DFT results

When an O vacancy near the interface of SiO2 on the polar faces of 4H-SiC (3.1 Å into the amorphous SiO2 from interface 1, the Si face, (0001), of 4H-SiC against SiO2, at a site bonded to 2 Si) is calculated with HISS (remark: one site in one model; a metastable level in HSE06; the same calculation in HSE06 missed its lab check), the Fermi level above the 4H-SiC VBM at which charge states +2 and +1 have equal formation energy is 1.47 eV and the Fermi level above the 4H-SiC VBM at which charge states +1 and 0 have equal formation energy is 0.53 eV.